First-principles data

According to transition-state theory on ωB97M-V//r²SCAN+rVV10, the reaction MeSO3H → O3SMe* + H* (by O-H scission, opening one of the surface's Si-O bonds; MeSO3H = methanesulfonic acid) on methylated amorphous SiO2 (a model of SiOCH), with 2.8 Si-CH3 and 1.4 OH per nm² (1.45 nm² cell, gas at 10 Pa) (remark: r2SCAN+rVV10 missed its lab check on sticking probabilities; one patch of a glass that a learned potential made; the product can fall back, so it assumes a further step that takes 1 s; the slab may have a lower form; with estimated vibrations) has a log10 of the net rate per site in s⁻¹ at 150 °C, ignoring competing reactions of -19.0, a log10 of the net rate per site in s⁻¹ at 250 °C, ignoring competing reactions of -18.1, a log10 of the net rate per site in s⁻¹ at 350 °C, ignoring competing reactions of -17.5 and a log10 of the net rate per site in s⁻¹ at 450 °C, ignoring competing reactions of -17.1.